DFT results

- cleavage of adsorbed Ru(C6H6)(chd) into surface-bound Ru(C6H6) and chd fragments on Ru(0001), chd: 1,3-cyclohexadiene: harmonic transition-state theory on optB88-vdW//rev-vdW-DF2 (remark: the same calculation in rev-vdW-DF2 missed its lab check on barriers; the path may rise further; only an estimate, as no saddle converged) log10 of the forward rate constant in s⁻¹ (200 °C) -1.4, log10 of the forward rate constant in s⁻¹ (300 °C) 1.1, log10 of the forward rate constant in s⁻¹ (400 °C) 2.8, log10 of the backward rate constant in s⁻¹ (300 °C, per site at unit coverages) -19.2, log10 of the reaction probability per collision from the gas (300 °C) -2.0
- CCCHCHCCHO* + O* → CCCHCHCCO* + OH* step on the (111) surface of Mo: harmonic transition-state theory on r2SCAN+rVV10//rev-vdW-DF2 (remark: the same calculation in rev-vdW-DF2 missed its lab check on barriers) log10 of the forward rate constant in s⁻¹ (200 °C, per site at unit coverages) 3.2, log10 of the forward rate constant in s⁻¹ (300 °C, per site at unit coverages) 5.0, log10 of the forward rate constant in s⁻¹ (400 °C, per site at unit coverages) 6.3, log10 of the backward rate constant in s⁻¹ (300 °C, per site at unit coverages) 4.2
- the reaction Cu(hfac)2* → Cu(CF3C(O)CC(CF3)O)(hfac)* + H* on Al-terminated θ-CuAl2(001) precovered with 1.1 hfac per nm², 1.83 nm² cell, hfac: hexafluoroacetylacetonate: harmonic transition-state theory on optB88-vdW//rev-vdW-DF2 (remark: the same calculation in rev-vdW-DF2 missed its lab check on clean surfaces' barriers; the surface itself rearranges; the layer rearranges into a higher form than its reference, and a lower one may exist; may be too fast, as any rise to the separated fragments isn't counted) log10 of the forward rate constant in s⁻¹ (200 °C) -11.7, log10 of the forward rate constant in s⁻¹ (300 °C) -7.2, log10 of the forward rate constant in s⁻¹ (400 °C) -4.1, log10 of the reaction probability per collision from the gas (300 °C, if the layer doesn't block it) 0.0
- the reaction CCHCHCHCHC* → CHCHCHCHC* + C* on Ir(111): harmonic transition-state theory on optB88-vdW//rev-vdW-DF2 (remark: the same calculation in rev-vdW-DF2 missed its lab check on barriers) log10 of the forward rate constant in s⁻¹ (200 °C) -4.6, log10 of the forward rate constant in s⁻¹ (300 °C) -1.2, log10 of the forward rate constant in s⁻¹ (400 °C) 1.1, log10 of the backward rate constant in s⁻¹ (300 °C, per site at unit coverages) -0.5
- CH2CO* dissociation into CH2* and CO* on Rh(111): harmonic transition-state theory on r2SCAN+rVV10//rev-vdW-DF2 (remark: the same calculation in rev-vdW-DF2 missed its lab check on barriers; the slab's lower magnetic state isn't used) log10 of the forward rate constant in s⁻¹ (200 °C) 8.8, log10 of the forward rate constant in s⁻¹ (300 °C) 9.7, log10 of the forward rate constant in s⁻¹ (400 °C) 10.4, log10 of the backward rate constant in s⁻¹ (300 °C, per site at unit coverages) 0.8, log10 of the reaction probability per collision from the gas (300 °C) 0.0
- dissociation of adsorbed CH3CH into CH3C* and H* on Si-terminated TaSi2(10-12): harmonic transition-state theory on r2SCAN+rVV10//rev-vdW-DF2 (remark: the same calculation in rev-vdW-DF2 missed its lab check on barriers) log10 of the forward rate constant in s⁻¹ (200 °C) 9.1, log10 of the forward rate constant in s⁻¹ (300 °C) 9.8, log10 of the forward rate constant in s⁻¹ (400 °C) 10.3, log10 of the backward rate constant in s⁻¹ (300 °C, per site at unit coverages) 6.6
- the reaction CF2* → CF* + F* on Cu(111): harmonic transition-state theory on rev-vdW-DF2 (remark: this method missed its lab check on barriers) log10 of the forward rate constant in s⁻¹ (200 °C) 6.0, log10 of the forward rate constant in s⁻¹ (300 °C) 7.3, log10 of the forward rate constant in s⁻¹ (400 °C) 8.2, log10 of the backward rate constant in s⁻¹ (300 °C, per site at unit coverages) 4.6
- reaction TiCpCl3* + H* → TiCpCl2* + HCl* on Si-terminated C54-TiSi2(111): harmonic transition-state theory on RPBE//rev-vdW-DF2 (remark: only an estimate, as no saddle converged) log10 of the forward rate constant in s⁻¹ (200 °C, per site at unit coverages) -4.5, log10 of the forward rate constant in s⁻¹ (300 °C, per site at unit coverages) -1.6, log10 of the forward rate constant in s⁻¹ (400 °C, per site at unit coverages) 0.5, log10 of the backward rate constant in s⁻¹ (300 °C, per site at unit coverages) 6.3